First-principles data

single copper atom on the (0001) face of hafnium | transition-state theory on r2SCAN+rVV10 with PBEsol's prefactor (remark: this method missed its lab check on barriers; the slab's magnetism may be an artefact; only a scale, as the barrier is under 3 kT) | rate per path of hopping in the easiest direction (250 °C) 1.7e+11 s⁻¹ | rate per path of hopping in the easiest direction (400 °C) 2.9e+11 s⁻¹
amorphous mixed oxide of indium, gallium and zinc in the atomic proportions 1:1:4, O atom (neighbours Ga at 1.91 Å (which has 4 O), Zn at 1.93 Å (4 O), Zn at 1.95 Å (4 O), Zn at 2.00 Å (3 O)), non-defective cell, melt-quench realization 1, spectrum broadened by 1 eV, photon energies calibrated using the experimental ZnO peak | r2SCAN with a full core hole (remark: such values missed their lab check; a learned potential made the glass) | onset of the O K-edge absorption (where the cross-section reaches 0.25 Mb) 532.93 eV | centroid of the O K-edge absorption (over 528 to 548 eV) 538.80 eV | peak energy of the O K-edge absorption (1st of 3 peaks) 534.9 eV | peak energy of the O K-edge absorption (2nd of 3 peaks) 538.6 eV | peak energy of the O K-edge absorption (3rd of 3 peaks) 545.2 eV
gaseous TiMeF2, name: difluoro(methyl)titanium | ωB97X-D3(BJ) | zero-point energy 1.038 eV | lowest harmonic wavenumber 72 cm-1 | highest harmonic wavenumber 3140 cm-1
F dopant on the O site at the 180° (010) domain wall in orthorhombic Pca2_1 HfO2, unflipped tetragonal distortion, zero polar-layer shift across the wall, q = +1, defect at x = 0.25, y = 0.75, z = 0.25 of the nonpolar parent cell, 3-fold O site, areal density 1/(53 Å²) on the wall | LDA on r2SCAN+rVV10 geometries (remark: not checked against measurements; uncorrected for its images' field, which can attract the wall) | binding energy to the wall (positive if they attract) -0.003 eV | size of its energy difference between the two domains 0.008 eV
a free-standing (0001) film of 6 cation layers cut from wurtzite (P63mc) AlN, 2×2 cell, with 2 × (Cl⁻ added on the positive face and H⁺ added on the negative face) per 33 Å² cell | r2SCAN+rVV10 (remark: not checked against measurements; sensitive to the arrangement of H; the k-mesh can miss a band edge) | electron affinity (from the bulk band edge, polarization's positive face) 1.35 eV | electron affinity (from the bulk band edge, polarization's negative face) 2.44 eV
gas-phase dissociation Ru(allyl)Cl(CO)2⁺ → Ru(allyl)(CO)2 + Cl⁺ | ωB97M-V//ωB97X-D3(BJ) (remark: not checked against measurements) | dissociation energy at 0 K 7.89 eV
Zr in place of one Mo atom 5.0 Å below the Si-terminated tetragonal MoSi2(112) surface | rev-vdW-DF2 | height of Zr above the clean surface's top atoms -5.00 Å | displacement of Zr from the lattice site 0.04 Å | distance from Zr to the nearest Si 2.64 Å | distance from Zr to the nearest Mo 3.22 Å | Bader charge of Zr 1.11 e | largest displacement of a host atom 0.12 Å
hcp Ru(0001)/7 H atoms per nm²/hcp Ru(0001) junction, written bottom/top, parallel close-packed rows | DFT (PBEsol) (remark: the same calculation in r2SCAN missed its lab check; an idealized interface) | work of separation (at the weakest cut) 5.02 J/m²
Si32P4O74 model of phosphosilicate glass with one phosphorus atom per eight silicon atoms, one HCl molecule, most stable site in a single supercell, center 3.06 Å from the nearest unperturbed host atom, shortest guest–host distance d(H–O) = 1.86 Å | r2SCAN+rVV10 (remark: not checked against measurements; the glass is a bond-switching model; for the intact gas, which may also react with the glass) | solution energy (from the free gas, negative if bound) -0.44 eV | zero-point correction to the solution energy 0.05 eV
4H-CSi, fluorine at the carbon position paired with a silicon vacancy defect, 4H polytype, charge 0, spin 1/2, on the hexagonal site of C and the quasi-cubic site of Si, about C1 symmetry, nucleus: Si with 4 C at 1.83 to 1.90 Å, 1.83 Å from the atom with the most spin, the highest in isotropic coupling's size of 3 such | PBEsol on HSE06 geometries (remark: the isotropic part lacks core polarization) | isotropic ²⁹Si hyperfine coupling a 21.2 MHz | axial ²⁹Si hyperfine coupling b (A∥ = a + 2b) 0.47 MHz
Ca3Tl5 (No. 63), relaxed using the r2SCAN functional, b the shortest axis and c the longest | r2SCAN + Boltzmann transport with a constant relaxation time (remark: this method missed its lab check on Hall coefficients for a constant mean free path; a component's sign depends on the scattering that is assumed) | ordinary weak-field Hall coefficient at 295 K (negative if electron-like) (field along a) -4.78 ×10⁻¹⁰ m³/C | ordinary weak-field Hall coefficient at 295 K (negative if electron-like) (field along b) 3.28 ×10⁻¹⁰ m³/C | ordinary weak-field Hall coefficient at 295 K (negative if electron-like) (field along c) -2.13 ×10⁻¹⁰ m³/C | ordinary weak-field Hall coefficient at 295 K (negative if electron-like) (averaged over directions) -1.21 ×10⁻¹⁰ m³/C
hydroxylated bixbyite Y2O3(111) (3.1 bridging OH per nm²) with adsorbed SiCl4, coverage 0.52 per nm², reacted: split into SiCl3 (on O and Y) and Cl (on Y), 1 Si-Cl bond opened | HSE06-D3//r2SCAN+rVV10 (remark: not checked against measurements; other products may be lower) | reactive adsorption energy from the gas (negative if exothermic) -4.49 eV